Calculated properties

At the LAK on r2SCAN geometries level, InP (F-43m) at a substitutional N doping level of 3.1×10²⁰ cm⁻³ (P-site dopant fraction x = 1.56%) (periodic doping, neutral charge state, lattice vectors held at pristine r2SCAN+rVV10 values, SOC off) (remark: not checked against measurements) shows a doping-induced energy shift of the bottom level of the split CB edge manifold of -0.360 eV, a Bloch spectral weight of the lowest-lying level of the split CB edge of 57 %, a shift with doping of the next-to-lowest level of the split conduction band minimum (CBM) of 0.310 eV and a spectral weight of the second-lowest sublevel of the split CBM of 40 %.

According to LAK on r2SCAN+rVV10 geometries, 2H-MoS2:F (P63/mmc, [F] = 7.7×10²⁰ cm⁻³, 2.08% of S sites) (bulk layered material, dopants in the neutral charge state, periodically repeated, pristine-host r2SCAN+rVV10 cell, Cs (m) point symmetry at the dopant site, without SOC) (remark: not checked against measurements; another form is close in energy, and other methods may prefer it) has a doping-induced energy shift of the lowest sublevel of the split minority-spin conduction band minimum of -0.091 eV, a weight of the conduction band minimum (CBM) state in its lowest split level, minority spin of 16 %, a dopant-induced shift ΔE of the second-lowest sublevel of the minority-spin conduction-band edge of 0.009 eV and a spectral weight of the second-lowest CBM-derived level (minority spin) of 79 %.

According to LAK on r2SCAN geometries, Ti-substituted rutile GeO2 (P42/mnm) ([Ti] = 7.5×10²⁰ cm⁻³, 2.08% of Ge sites) (periodic charge-neutral doping, pristine r2SCAN lattice constants, SOC not included) (remark: not checked against measurements) has a doping-induced energy shift of the bottom level of the split CB edge manifold of 0.030 eV, a Bloch spectral weight of the lowest-lying level of the split CB edge of 8 %, a shift with doping of the next-to-lowest level of the split conduction band minimum (CBM) of 0.099 eV and a spectral weight of the second-lowest sublevel of the split CBM of 89 %.

At the HSE06 on r2SCAN geometries level, AlAs (space group F-43m) doped with Se to 1.4×10²¹ cm⁻³ (6.25% substitution of As) (periodic charge-neutral doping, pristine r2SCAN lattice constants, SOC not included) (remark: not checked against measurements) shows a doping-induced energy shift of the bottom level of the split CB edge manifold of -0.263 eV, a Bloch spectral weight of the lowest-lying level of the split CB edge of 32 %, a shift with doping of the next-to-lowest level of the split conduction band minimum (CBM) of -0.032 eV and a spectral weight of the second-lowest sublevel of the split CBM of 67 %.

According to r2SCAN meta-GGA, GaAlAs2:O (P-4m2, [O] = 6.8×10²⁰ cm⁻³, 3.12% of As sites) (ordered alloy, charge-neutral dopants repeated periodically, cell at the pristine-host r2SCAN lattice, dopant site symmetry m (Cs), spin-orbit omitted) (remark: not checked against measurements; another form is close in energy, and other methods may prefer it; the conduction band edge is ill-defined) has a change in energy on doping of the lowest component of the split majority-spin conduction band edge of -0.997 eV, a fraction of the majority-spin conduction-band-edge spectral weight in the lowest of its split levels of 11 %, a 2nd-lowest majority-spin CBM sublevel shift (doped minus undoped) of -0.037 eV, a spectral weight of the second-lowest level into which the conduction band edge splits, majority spin of 38 %, a doping-induced shift of the third-lowest level into which the conduction band edge splits, majority spin of 0.066 eV and a spectral weight of the third-lowest CBM-derived level (majority spin) of 24 %.

According to TASK on r2SCAN geometries, 4H-SiC (P63mc) with Cd on 6.25% of the C sites (3.0×10²¹ cm⁻³) (periodic array of neutral dopants, site beside 4 Si (hexagonal), at the undoped r2SCAN lattice, site symmetry 3m, no spin-orbit coupling) (remark: not checked against measurements; the structure may be peculiar to so small a cell; another form is close in energy, and other methods may prefer it; the conduction band edge is ill-defined) has a doping-induced energy shift of the bottom level of the split CB edge manifold of -2.699 eV, a Bloch spectral weight of the lowest-lying level of the split CB edge of 13 %, a shift with doping of the next-to-lowest level of the split conduction band minimum (CBM) of 0.297 eV, a spectral weight of the second-lowest sublevel of the split CBM of 10 %, an energy change from undoped to doped crystal for the third-lowest sublevel of the conduction band minimum of 0.369 eV and a SW of the third-lowest conduction-band-edge sublevel of 50 %.

According to r2SCAN on r2SCAN+rVV10 geometries, 2H-MoSe2:Fe (P63/mmc, [Fe] = 6.7×10²⁰ cm⁻³, 4.17% of Mo sites) (bulk van der Waals crystal, ordered neutral dopants, lattice fixed at undoped-host r2SCAN+rVV10 values, mm2 (C2v) site, without spin-orbit coupling) (remark: not checked against measurements; another form is close in energy, and other methods may prefer it) has a change in energy on doping of the lowest component of the split majority-spin conduction band edge of -0.022 eV, a fraction of the majority-spin conduction-band-edge spectral weight in the lowest of its split levels of 40 %, a 2nd-lowest majority-spin CBM sublevel shift (doped minus undoped) of 0.029 eV, a spectral weight of the second-lowest level into which the conduction band edge splits, majority spin of 15 %, a doping-induced shift of the third-lowest level into which the conduction band edge splits, majority spin of 0.095 eV and a spectral weight of the third-lowest CBM-derived level (majority spin) of 19 %.

According to HSE06 on r2SCAN geometries, heavily doped Si (Fd-3m) with S substituting for 1.56% of the host atoms (7.7×10²⁰ cm⁻³) (periodic charge-neutral doping, pristine r2SCAN lattice constants, SOC not included) (remark: not checked against measurements; its carriers are neither clearly free nor bound; the conduction band edge is ill-defined) has a doping-induced energy shift of the bottom level of the split CB edge manifold of -0.307 eV, a Bloch spectral weight of the lowest-lying level of the split CB edge of 47 %, a shift with doping of the next-to-lowest level of the split conduction band minimum (CBM) of 0.029 eV, a spectral weight of the second-lowest sublevel of the split CBM of 26 %, an energy change from undoped to doped crystal for the third-lowest sublevel of the conduction band minimum of 0.280 eV and a SW of the third-lowest conduction-band-edge sublevel of 24 %.

At the LAK on r2SCAN+rVV10 geometries level, 2H-MoTe2 (P63/mmc) with Si on 2.08% of the Te sites (5.4×10²⁰ cm⁻³) (bulk layered crystal, periodic array of neutral dopants, at the undoped r2SCAN+rVV10 lattice, no spin-orbit coupling) (remark: not checked against measurements) shows a doping-induced energy shift of the bottom level of the split CB edge manifold of -0.006 eV, a Bloch spectral weight of the lowest-lying level of the split CB edge of 84 %, a shift with doping of the next-to-lowest level of the split conduction band minimum (CBM) of 0.060 eV and a spectral weight of the second-lowest sublevel of the split CBM of 8 %.

At the HSE06 on r2SCAN+rVV10 geometries level, 2H-MoSe2 (P63/mmc) with S on 6.25% of the Se sites (2.0×10²¹ cm⁻³) (bulk layered crystal, periodic array of neutral dopants, at the undoped r2SCAN+rVV10 lattice, no spin-orbit coupling) (remark: not checked against measurements) shows a doping-induced energy shift of the bottom level of the split CB edge manifold of 0.008 eV, a Bloch spectral weight of the lowest-lying level of the split CB edge of 82 %, a shift with doping of the next-to-lowest level of the split conduction band minimum (CBM) of 0.069 eV and a spectral weight of the second-lowest sublevel of the split CBM of 13 %.

According to HSE06 on r2SCAN geometries, AlN (P63mc) with S on 6.25% of the N sites (3.0×10²¹ cm⁻³) (periodic array of neutral dopants, at the undoped r2SCAN lattice, no spin-orbit coupling) (remark: not checked against measurements) has a doping-induced energy shift of the lowest sublevel of the split minority-spin conduction band minimum of -0.431 eV, a weight of the conduction band minimum (CBM) state in its lowest split level, minority spin of 54 %, a dopant-induced shift ΔE of the second-lowest sublevel of the minority-spin conduction-band edge of 0.596 eV and a spectral weight of the second-lowest CBM-derived level (minority spin) of 35 %.

At the r2SCAN meta-GGA level, AlP (F-43m) at a substitutional C doping level of 3.8×10²⁰ cm⁻³ (P-site dopant fraction x = 1.56%) (periodic charge-neutral doping, pristine r2SCAN lattice constants, SOC not included) (remark: not checked against measurements) shows a doping-induced energy shift of the bottom level of the split CB edge manifold of 0.018 eV, a Bloch spectral weight of the lowest-lying level of the split CB edge of 67 %, a shift with doping of the next-to-lowest level of the split conduction band minimum (CBM) of 0.061 eV and a spectral weight of the second-lowest sublevel of the split CBM of 33 %.

According to LAK on r2SCAN+rVV10 geometries, 2H-MoS2:I (P63/mmc, [I] = 3.7×10²⁰ cm⁻³, 1% of S sites) (non-SOC calculation, bulk layered phase, ordered array of charge-neutral dopants, undoped lattice constants from r2SCAN+rVV10) (remark: not checked against measurements; its carriers are neither clearly free nor bound; the conduction band edge is ill-defined) has a change in energy on doping of the lowest component of the split majority-spin conduction band edge of -0.196 eV, a fraction of the majority-spin conduction-band-edge spectral weight in the lowest of its split levels of 31 %, a 2nd-lowest majority-spin CBM sublevel shift (doped minus undoped) of 0.001 eV, a spectral weight of the second-lowest level into which the conduction band edge splits, majority spin of 37 %, a doping-induced shift of the third-lowest level into which the conduction band edge splits, majority spin of 0.042 eV and a spectral weight of the third-lowest CBM-derived level (majority spin) of 21 %.

According to LAK on r2SCAN+rVV10 geometries, 2H-MoTe2:Ge (P63/mmc, [Ge] = 5.4×10²⁰ cm⁻³, 2.08% of Te sites) (non-SOC calculation, bulk layered phase, ordered array of charge-neutral dopants, undoped lattice constants from r2SCAN+rVV10) (remark: not checked against measurements) has a doping-induced energy shift of the bottom level of the split CB edge manifold of -0.011 eV, a Bloch spectral weight of the lowest-lying level of the split CB edge of 80 %, a shift with doping of the next-to-lowest level of the split conduction band minimum (CBM) of 0.057 eV and a spectral weight of the second-lowest sublevel of the split CBM of 10 %.